Calculated properties

Ba2Bi2LiAgS2Se4 (Amm2) / SCAN (remark: doubtful: it includes the strain energy of another functional's geometry) / mixing energy relative to BaBiLiSSe$_2$ and BaBiAgSSe$_2$ in the Cmcm structure -1.372 meV atom⁻¹